1. Ge impurity on the Ga site at the Au(001)/GaAs(001) interface, 0.78×10¹⁴ per cm²: r2SCAN (remark: the reference site may not be converged; an idealized interface; this method failed its lab check on Si and Ge) interfacial segregation energy relative to bulk GaAs -0.82 eV
2. Mg replacing Al or Ga at the interface of Al0.5Ga0.5As grown on GaAs(001), 1.56×10¹⁴ per cm²: HSE06 interfacial segregation energy relative to bulk GaAs 0.02 eV, interfacial segregation energy relative to bulk Al0.5Ga0.5As -0.04 eV, partitioning energy (bulk Al0.5Ga0.5As minus bulk GaAs) 0.06 eV
3. Li as an interstitial at the interface of Si0.5Ge0.5 on Si(001), 0.84×10¹⁴ per cm²: r2SCAN (remark: the alloy is an ordered stand-in) dopant segregation energy (interface minus Si bulk) -0.06 eV, interfacial segregation energy relative to bulk Si0.5Ge0.5 -0.01 eV
4. As substituting for Si at the PdSi(001)/Si(111) interface, 1.3×10¹⁴ per cm²: r2SCAN (remark: the reference site may not be converged; an idealized interface; this method failed its lab check) dopant segregation energy (interface minus Si bulk) -0.62 eV, interfacial segregation energy relative to bulk PdSi -0.76 eV, energy to move the dopant from the silicon interior to the PdSi interior 0.14 eV
5. Sb substituting for As at the AlAs/GaAs(001) heterointerface, 1.56×10¹⁴ per cm²: HSE06 interfacial segregation energy relative to bulk GaAs 0.00 eV, interfacial segregation energy relative to bulk AlAs -0.27 eV, partitioning energy (bulk AlAs minus bulk GaAs) 0.27 eV, change in the band offsets of AlAs relative to GaAs 0.00 eV
6. Mn in place of Al or Ga at the interface of Al0.5Ga0.5As on GaAs(001), 1.56×10¹⁴ per cm²: HSE06 interfacial segregation energy relative to bulk GaAs 0.02 eV, interfacial segregation energy relative to bulk Al0.5Ga0.5As -0.04 eV, partitioning energy (bulk Al0.5Ga0.5As minus bulk GaAs) 0.06 eV
7. Ge substituting for Si at the Er3Si5(0001)/Si(111) interface, 0.65×10¹⁴ per cm²: r2SCAN (remark: an idealized interface; this method failed its lab check) dopant segregation energy (interface minus Si bulk) -0.14 eV, interfacial segregation energy relative to bulk Er3Si5 -0.02 eV, dopant-induced shift of the electron Schottky barrier 0.00 eV
8. Pt in place of Ti at the interface of TiN(001) on Si(001), 0.67×10¹⁴ per cm²: r2SCAN (remark: the contact is strongly strained; an idealized interface; this method failed its lab check) interfacial segregation energy relative to bulk TiN -4.24 eV
9. P in place of N at the interface of In0.25Ga0.75N on GaN(0001), 0.71×10¹⁴ per cm²: r2SCAN interfacial segregation energy relative to bulk GaN -0.48 eV, interfacial segregation energy relative to bulk In0.25Ga0.75N -0.09 eV, change in the band offsets of In0.25Ga0.75N relative to GaN -0.04 eV
10. N in place of As or P at the interface of In0.5Ga0.5P on GaAs(001), 0.78×10¹⁴ per cm²: r2SCAN interfacial segregation energy relative to bulk GaAs -0.22 eV, interfacial segregation energy relative to bulk In0.5Ga0.5P -0.01 eV, change in the band offsets of In0.5Ga0.5P relative to GaAs 0.00 eV
11. Sb_Ge at the GeO2/Ge(001) heterointerface, 1.55×10¹⁴ per cm²: HSE06 (remark: an idealized interface; this method failed its lab check) dopant segregation energy (interface minus Ge bulk) 0.01 eV
12. As in place of Si at the interface of CoSi2(110) on Si(110), 0.8×10¹⁴ per cm²: r2SCAN (remark: the contact is strongly strained; an idealized interface; this method failed its lab check) dopant segregation energy (interface minus Si bulk) -0.56 eV, interfacial segregation energy relative to bulk CoSi2 -0.72 eV
13. Pt substituting for Ti at the TiN(111)/4H-SiC(0001) interface, 3.05×10¹⁴ per cm²: HSE06 (remark: the contact is strongly strained; a lone dopant may differ; an idealized interface; the same calculation in r2SCAN failed its lab check on Si and Ge) interfacial segregation energy relative to bulk TiN 0.17 eV
14. Al(001)/Si(001) interface with In on the Si site, 1.69×10¹⁴ per cm²: r2SCAN (remark: another sort of site lies lower; the contact is strongly strained; a lone dopant may differ; an idealized interface; this method failed its lab check) dopant segregation energy (interface minus Si bulk) -0.99 eV
15. As in place of Si at the interface of Ag(111) on Si(111), 1.95×10¹⁴ per cm²: HSE06 (remark: the reference site may not be converged; an idealized interface; the same calculation in r2SCAN failed its lab check) dopant segregation energy (interface minus Si bulk) -1.08 eV
16. interstitial F at the NiGe(212)/Ge(001) interface, 0.78×10¹⁴ per cm²: r2SCAN (remark: another sort of site lies lower; the contact is strongly strained; an idealized interface; this method failed its lab check) dopant segregation energy (interface minus Ge bulk) -1.15 eV, interfacial segregation energy relative to bulk NiGe -2.35 eV